Compound & Space group & Case & measured & Functional & Remark & Result \\
\hline
rhombohedral HfSiC$_{2}$ & R3m, rhombohedral & - & - & SevenNet-l3i5 (machine-learned potential) & without LO-TO splitting & highest-frequency Γ mode without LO–TO splitting 800 cm^-1 \\
trigonal AgLi & P3m1, trigonal & neutral vacant Ag site (site 2 of 2), periodic cell with 36 atoms & - & DFT (PBE) & - & average outward displacement of the defect's nearest neighbors -0.034 Å; largest displacement of a host atom 0.053 Å \\
2H-WS$_{2}$ & P6$_{3}$/mmc, hexagonal & P-for-S substitution, sublattice concentration 1/16 & - & PET-OMAD-S (machine-learned potential) & doubtful: it includes the strain energy of another functional's geometry & substitution energy 1.40 eV \\
AlAs & - & - & a = 5.662 Å (sphalerite, 298 K) & DFT (r2SCAN) & - & cell length a 5.676 Å \\